MnV₂O₅ (Cmcm, no. 63) / r²SCAN+U / incompressibility 106 GPa
MnGa₃₁Sb₂₄As₈ (Cm, no. 8) / r²SCAN+rVV10 / incompressibility 59 GPa
Rb2HfF6 (P-3m1) / r²SCAN / incompressibility 28 GPa
Mg₄TiN₄ (Cmcm, no. 63) / r²SCAN+rVV10 / incompressibility 139 GPa
Ti4ZnGe7 (I-4m2) / DFT-LDA / incompressibility 130 GPa
Ca₃PdCu (P2₁/m, no. 11) / r²SCAN / incompressibility 37 GPa
Gd2ICl5 (Pm) / r²SCAN / incompressibility 15 GPa
BaY₇Mo₈F₄₈ (R3̄, no. 148) / r²SCAN+U / incompressibility 7 GPa
NaCuTe₂ (P4/nmm, no. 129) / r²SCAN / incompressibility 31 GPa
TiNbSn (Cmcm) / r²SCAN / incompressibility 134 GPa
BaIrGa₃ (Imma, no. 74) / r²SCAN+rVV10 / incompressibility 89 GPa
IrPt₂ (P3̄m1, no. 164) / r²SCAN / incompressibility 305 GPa
La₂RhGe₃ (P6/mmm, no. 191) / r²SCAN / incompressibility 88 GPa
LuRuB₂ (Pnma, no. 62) / r²SCAN / incompressibility 206 GPa
Hf₅Al₃C (P6₃/mcm, no. 193) / r²SCAN+rVV10 / incompressibility 126 GPa
ordered Mg₀.₂Cd₀.₈Te (P3m1, no. 156) / r²SCAN+rVV10 / incompressibility 41 GPa
Ti₂TaPt₅ (P4/mmm, no. 123) / r²SCAN / incompressibility 248 GPa
FeCoGa (P3̄m1, no. 164) / r²SCAN / incompressibility 156 GPa
Ti₈CN₂ (C2/m, no. 12) / r²SCAN / incompressibility 169 GPa
CaSn₃ (Pm3̄m, no. 221) / r²SCAN / incompressibility 50 GPa
ordered CuGa₀.₅Al₀.₅O₂ (P2/m, no. 10) / r²SCAN / incompressibility 182 GPa
CaBe₂Ge₂ (P4/nmm, no. 129) / r²SCAN / incompressibility 80 GPa
KLiTe (P4/nmm, no. 129) / r²SCAN+rVV10 / incompressibility 22 GPa
Y5Hf3N8 (R-3m) / r²SCAN / incompressibility 209 GPa
Sc₆TeSe₅ (P6̄m2, no. 187) / r²SCAN / incompressibility 84 GPa
Nd₁₀In₃Te₃ (P6̄2m, no. 189) / r²SCAN+rVV10 / incompressibility 57 GPa
Zr₃Ni₂Ge₃ (Cmcm, no. 63) / r²SCAN / incompressibility 156 GPa
SrBiSbO₆ (P312, no. 149) / r²SCAN / incompressibility 92 GPa
CuHg₂AlTe₄ (I4̄, no. 82) / r²SCAN+rVV10 / incompressibility 50 GPa
LiRh₄Al₃ (I4/mmm, no. 139) / r²SCAN / incompressibility 188 GPa
RuGa15Si8Te8 (C2) / r²SCAN+rVV10 / incompressibility 60 GPa
BaPd₃Sn (Imma, no. 74) / r²SCAN / incompressibility 69 GPa